| formula | symmetry | case | functional | result | experimental value |
|---|---|---|---|---|---|
| LaF3 | P-3c1 | at 300 K | r2SCAN | phonon thermal conductivity (κph) 1.5 W/m-K; lattice thermal conductivity κ_pure of isotopically pure material 1.5 W/m-K; κL at 100 nm grain size 1.4 W/m-K; thermal diffusivity α (lattice only) 0.55 mm²/s; isochoric heat capacity per unit volume 2.69 MJ/(m³ K); Cv-weighted anharmonic phonon linewidth as % of frequency 7.9 | thermal conductivity 5.1 W/(m K) (hexagonal, 300 K) |
| Ga2Mg2SrN4 | Cm | at 600 K | r2SCAN | 50% thermal conductivity accumulation frequency 74 cm^-1; 90% thermal conductivity accumulation frequency 292 cm^-1 | - |